{"formula": "a-HfO₂ (6.7 OH/nm²)", "case": "reaction C2H5S2* + H* → ethanedithiol at a full inhibitor layer of 1,2-ethanedithiol (bound by ethanedithiol + OH* → C2H5S2* + H2O; 3.3 per nm²), surface cell area 1.19 nm²", "xc": "transition-state theory on r2SCAN+rVV10", "remark": "this method missed its lab check on layers' densities and losses; one patch of a glass that a learned potential made", "250 °C desorption rate constant of the gaseous product, as log10(k/s⁻¹)": 6.7}
{"formula": "methylated amorphous SiO2 (a model of SiOCH), with 2.8 Si-CH3 and 1.4 OH per nm²", "case": "reaction O-H* + Ru(acac)3 → O-Ru(acac)2* + Hacac (Ru(acac)3 = tris(acetylacetonato)ruthenium) at a full inhibitor layer of acetic acid (bound by AcOH + OH* → C2H3O2* + H2O; 0.7 per nm²), 1.45 nm² cell, gas at 10 Pa", "xc": "transition-state theory on HSE06-D3(BJ)//r2SCAN+rVV10", "remark": "not checked against measurements; one patch of a glass that a learned potential made; the slab may have a lower form; with estimated vibrations", "250 °C desorption rate constant of the gaseous product, as log10(k/s⁻¹)": 8.0}
{"formula": "Cu(111) (clean surface)", "case": "reaction C4H9S* → C4H8S + H* at a full inhibitor layer of diethyl sulfide (bound by Et2S → C4H9S* + ½ H2; 2.7 per nm²), surface cell area 1.48 nm²", "xc": "transition-state theory on r2SCAN+rVV10", "remark": "this method missed its lab check on layers' densities and losses", "250 °C desorption rate constant of the gaseous product, as log10(k/s⁻¹)": 9.1}